Calculated properties

When the Nᵢ-Nᵢ complex in 2H-aluminium nitride (in its lowest form at each charge) is calculated with DD-r2SCAN (remark: not checked against measurements), the defect relaxation volume in charge state +1 at EF = E_VBM is 18.1 Å³, the relaxation volume in charge state +1 with the Fermi level at the conduction band minimum is 25.2 Å³, the change in formation energy per unit tensile biaxial strain in the (001) plane for charge state +1 with the Fermi level at the valence band maximum is -467 meV/%, the strain sensitivity of the defect formation energy under [100] uniaxial tensile stress, signed minimum over orientations (q = +1, Fermi level at VBM) is -255 meV/% and the max. dE_f/dε over orientations (uniaxial stress ∥ [100], tensile ε > 0, q = +1, EF = E_VBM) is -11 meV/%. We ran ωB97M-V//ωB97X-D3(BJ) on the gas-phase dissociative ionization e⁻ + WOCl4(OMe2) → WOCl4⁺ + Me2O + 2 e⁻ (remark: not checked against measurements) and found that its 0 K thermochemical threshold energy is 11.14 eV. We ran r2SCAN with HSE06 band edges + a hydrogenic model with r2SCAN's band mass on the point defect C_As in cubic boron monoarsenide [F-43m, cubic] (in the growth that favours it most, with chemical potentials relative to the elements of 0 eV for C and 0 eV for As) (remark: not checked against measurements) and found that its ΔEf(q = 0) with the Fermi energy at the VBM is 2.41 eV. We ran LAK with a full core hole on r2SCAN geometries on an O atom (neighbours Ga at 1.79 Å (which has 4 O), In at 2.09 Å (5 O), In at 2.21 Å (4 O); 2.82 Å from the defect) at an O vacancy (charge 0; the missing O was bonded to 1 In, 1 Ga and 1 Zn; nearest metals In at 1.5 Å, Zn at 1.7 Å, Ga at 2.7 Å, Zn at 2.9 Å and Zn at 3.5 Å) in reduced-density amorphous InGaZnO₄ (ρ = 4.75 g cm⁻³) (1 eV broadening, energy scale calibrated to ZnO's measured peak) (remark: not checked against measurements; a learned potential made the glass; includes a lasting rearrangement of the glass) and found that its cross section at the 1st of 3 maxima in the O K-edge NEXAFS spectrum is 0.88 Mb, its oxygen K-edge photoabsorption cross section at peak 2 of 3 is 0.83 Mb and its peak absorption cross section σ_peak at the oxygen K edge (3rd peak out of 3) is 0.52 Mb. We ran rev-vdW-DF2//r2SCAN+rVV10 on the reaction H(g) → H(surface) on H adsorbed on clean TiN(100), coverage 22.4 nm⁻² (0.71 nm² cell) (remark: not checked against measurements; a rebuilt layer, which a real surface needn't reach) and found that its mean energy change of the reaction on going from zero to this coverage is -2.37 eV. We ran scalar-relativistic Hartree-Fock on an isolated F⁰–Ni⁰ atom pair (lowest electronic state found, relative to the separate atoms) (remark: not checked against measurements) and found that its energy relative to the separated atoms at R = 0.125 Å is 12022.0 eV, its energy relative to the separated atoms at R = 0.15 Å is 8660.2 eV, its energy relative to the separated atoms at R = 0.2 Å is 4903.1 eV, its energy relative to the separated atoms at R = 0.25 Å is 3055.1 eV, its energy relative to the separated atoms at R = 0.3 Å is 2051.1 eV and its energy relative to the separated atoms at R = 0.35 Å is 1421.0 eV. When the gas-phase dissociative electron attachment e⁻ + RuMe(CO) → RuMe⁻ + CO is calculated with CCSD(T)//ωB97X-D3(BJ) (remark: not checked against measurements; some of this molecule's thresholds have a large triples correction), the 0 K thermochemical threshold energy is 1.24 eV. We ran ωB97M(2)//PBE0-D3(BJ) on the gas-phase reaction GaH2(iPr) → GaH3 + propene (remark: not checked against measurements) and found that its ΔrH(298 K) is 94.5 kJ/mol. We ran RPBE//r2SCAN+rVV10 on the reaction Co* + Cl* + C2H6(g) → Co(C2H5)* + HCl(g) at a top Co atom (originally bonded to 5 Cl) on CoCl₂(10-14) (1.49 nm² cell) (remark: not checked against measurements; another spin state is close in energy; its electronic state is in doubt) and found that its ligand-uptake reaction energy is 1.76 eV. When the decomposition SiH₂Cl₂* → SiHCl₂* + H* over Ni-terminated δ-Ni₂Si(100), indexed with b < a < c is calculated with harmonic transition-state theory on optB88-vdW//rev-vdW-DF2 (remark: the same calculation in rev-vdW-DF2 missed its lab check on barriers; it probably has a faster way to split), the log10 of the forward rate constant in s⁻¹ at 200 °C is 12.3, the log10 of the forward rate constant in s⁻¹ at 300 °C is 12.4, the log10 of the forward rate constant in s⁻¹ at 400 °C is 12.5, the log10 of the reverse rate constant in s⁻¹ at 300 °C, per site at unit coverages is 11.7 and the log10 of the reactive sticking coefficient at 300 °C is 0.0. We ran HSE06 on r2SCAN geometries on an O atom (bonded to 1 Ga and 2 Zn; 3.79 Å from the defect) at interstitial H (charge -1; as a hydroxyl; nearest metals Zn at 2.4 Å, Zn at 2.5 Å, Ga at 2.5 Å, Ga at 2.8 Å and In at 3.2 Å) in amorphous 1:1:4 indium-gallium-zinc oxide (remark: such values missed their lab check; a learned potential made the glass; it may ionize in a larger cell; metals trap two of the electrons, and in HSE06 such forms are almost never as stable as charge +1; includes a lasting rearrangement of the glass) and found that its ¹⁷O C_Q is -4.19 MHz. We ran HSE on an H2O impurity (one molecule, intact or as two OH) in amorphous 3:1:2 In-Ga-Zn oxide (at a site beside a void where it rests at charge 0 as two hydroxyls, with O bonded to Zn at 1.97 Å, Zn at 2.04 Å, In at 2.34 Å, and O bonded to Zn at 1.95 Å, Zn at 2.16 Å, In at 2.28 Å) (remark: a learned potential made the glass; not checked against measurements, and a related check on crystals missed; one site in one model; includes a lasting rearrangement of the glass) and found that its E(2 OH) − E(intact molecule) is -0.13 eV.